Calculated properties

ωB97M-V//ωB97X-D3(BJ) gives gaseous Ge(NMe2) (name: (dimethylamido)germanium) a Ge 4p character of the vertically ionized orbital of 96 % and a √⟨r²⟩ of the orbital emptied upon vertical ionization of 1.8 Å.

ωB97M-V//ωB97X-D3(BJ) gives gaseous Zr(GeH3)Cl3 (name: trichloro(germyl)zirconium) a Ge 4p character of the vertically ionized orbital of 51 %, a Zr 4d character of the vertically ionized orbital of 24 %, a H 1s character of the vertically ionized orbital of 11 %, a Zr 5s character of the vertically ionized orbital of 6 %, a hole-orbital weight outside the occupied free-atom shells (vertical ionization) of 6 % and a √⟨r²⟩ of the orbital emptied upon vertical ionization of 1.7 Å.

ωB97M-V//ωB97X-D3(BJ) predicts that gaseous GeH2(NCMe) (name: (acetonitrile)dihydridogermanium) has a Ge 4p character of the vertically ionized orbital of 58 %, a Ge 4s character of the vertically ionized orbital of 20 %, a H 1s character of the vertically ionized orbital of 16 % and a √⟨r²⟩ of the orbital emptied upon vertical ionization of 1.7 Å.

ωB97M-V//ωB97X-D3(BJ) gives gaseous GeH2(PH3) (name: dihydrido(phosphine)germanium) a Ge 4p character of the vertically ionized orbital of 56 %, a Ge 4s character of the vertically ionized orbital of 22 %, a H 1s character of the vertically ionized orbital of 17 % and a √⟨r²⟩ of the orbital emptied upon vertical ionization of 1.7 Å.

ωB97M-V//ωB97X-D3(BJ) predicts that gaseous GeH2(vinyl) (name: dihydrido(vinyl)germanium) has a Ge 4p character of the vertically ionized orbital of 68 %, a C 2p character of the vertically ionized orbital of 15 %, a Ge 4s character of the vertically ionized orbital of 8 %, a H 1s character of the vertically ionized orbital of 6 % and a √⟨r²⟩ of the orbital emptied upon vertical ionization of 1.8 Å.

ωB97M-V//ωB97X-D3(BJ) predicts that gaseous GeH2(tBu) (name: (tert-butyl)dihydridogermanium) has a Ge 4p character of the vertically ionized orbital of 73 %, a C 2p character of the vertically ionized orbital of 8 %, a Ge 4s character of the vertically ionized orbital of 8 %, a H 1s character of the vertically ionized orbital of 8 % and a √⟨r²⟩ of the orbital emptied upon vertical ionization of 1.8 Å.

ωB97M-V//ωB97X-D3(BJ) predicts that gaseous GeH2(thf) (name: dihydrido(tetrahydrofuran)germanium) has a Ge 4p character of the vertically ionized orbital of 58 %, a Ge 4s character of the vertically ionized orbital of 21 %, a H 1s character of the vertically ionized orbital of 17 % and a √⟨r²⟩ of the orbital emptied upon vertical ionization of 1.7 Å.

ωB97M-V//ωB97X-D3(BJ) predicts that gaseous GeHBr2 (name: dibromogermyl radical) has a Ge 4p character of the vertically ionized orbital of 38 %, a Br 4p character of the vertically ionized orbital of 34 %, a Ge 4s character of the vertically ionized orbital of 16 %, a H 1s character of the vertically ionized orbital of 8 % and a √⟨r²⟩ of the orbital emptied upon vertical ionization of 2.0 Å.

ωB97M-V//ωB97X-D3(BJ) predicts that gaseous GeH2(OMe) (name: dihydrido(methoxo)germanium) has a Ge 4p character of the vertically ionized orbital of 55 %, an O 2p character of the vertically ionized orbital of 15 %, a H 1s character of the vertically ionized orbital of 13 %, a Ge 4s character of the vertically ionized orbital of 13 % and a √⟨r²⟩ of the orbital emptied upon vertical ionization of 1.7 Å.

ωB97M-V//ωB97X-D3(BJ) gives gaseous Ge(SH) (name: (sulfanyl)germanium) a Ge 4p character of the vertically ionized orbital of 91 % and a √⟨r²⟩ of the orbital emptied upon vertical ionization of 1.7 Å.

ωB97M-V//ωB97X-D3(BJ) predicts that gaseous InMe2(GeH3) (name: (germyl)dimethylindium) has a Ge 4p character of the vertically ionized orbital of 42 %, a C 2p character of the vertically ionized orbital of 21 %, an In 5p character of the vertically ionized orbital of 14 %, a H 1s character of the vertically ionized orbital of 12 %, a hole-orbital weight outside the occupied free-atom shells (vertical ionization) of 4 % and a √⟨r²⟩ of the orbital emptied upon vertical ionization of 2.2 Å.